Simulation summary

| Crystal | System | Method | ⟨dNN⟩ [Å] | Film thickness (nucleus to nucleus) [Å] | Shortest interatomic distance [Å] |
|---|---|---|---|---|---|
| orthorhombic chromium monoboride | (001) surface plane, 8.7 Å slab | PBEsol | 1.933 | 7.239 | 1.741 |